When a (010)-oriented surface of Ba2CaAg2S4 [C2/m] (6.1 Å slab) is calculated with vdW-DF-C09 (remark: doubtful: it includes the strain energy of another functional's geometry), the surface formation energy is 1.25 J/m^2.

When a (110)-oriented surface of Ru4Pt3 [I4/mmm] (9.5 Å slab) is calculated with HSE06, the N(E) within ~0.2 eV of EF is 0.804 states/eV per atom.

When Cs3K2AuBi2 [C2/m] is calculated with r2SCAN, the cell parameter a is 10.96 angstrom, the unit-cell parameter b is 6.329 angstrom, the c-axis length is 10.64 angstrom, the crystallographic density Dx is 5.229 g/cm3, the average nearest-neighbor distance is 3.388 angstrom and the mean separation ⟨d⟩ between gold and its 2 closest neighbors is 2.763 angstrom.

We ran HSE06 on the (110) surface of Au2CuSn4 [C2/m] (11.6 Å film) (remark: doubtful: it includes the strain energy of another functional's geometry) and found that its surface formation energy is 0.69 J/m^2.

When LaPd [P2_1/m] is calculated with PBEsol (remark: doubtful: it relaxed to a cell whose proportions differ from the given one's by over 8%), the N(E) within ~0.4 eV of EF is 0.763 states/eV per atom.

When a (110)-oriented surface of Sc2FePt [P4/mmm] (9.0 Å slab) is calculated with r2SCAN, the average nearest-neighbor distance is 2.640 angstrom, the slab thickness d between the centres of the outermost atoms is 7.405 angstrom and the shortest interatomic distance d_min is 2.582 angstrom.

We ran DD-r2SCANH on Al5NAs4 [Cm] and found that its computed widest DOS gap near the Fermi level EF is 1.595 eV and its computed HOMO-LUMO energy gap ΔEHL is 1.595 eV.

When FeHgO [C2/m] is calculated with PBEsol (remark: without LO-TO splitting), the highest optical phonon frequency at Γ is 694 cm⁻¹.

When substitutional Pb on the Al site (Pb_{Al}) in PdAl2 [Fm-3m] (substitution level 1/32) is calculated with HSE06 (remark: doubtful), the N(E) within ~0.4 eV of EF is 0.273 states/eV per atom.

We ran LDA on Bi substituting for Sn in La5Sn3O [P63/mcm] (1 in 12) (remark: doubtful: it includes the strain energy of another functional's geometry) and found that its energy of substitution is -0.60 eV.

When a (100)-oriented surface of Sr2CoPtO6 [I4/m] (5.2 Å slab) is calculated with HSE06, the largest single-site spin moment (m_max) is 2.235 μ_B.

When a neutral Ni monovacancy (V_{Ni}) in SrCa2LaNi [P4/mmm] (30-atom supercell, referenced to the pure elements) is calculated with PBEsol, the ΔEf is 0.58 eV.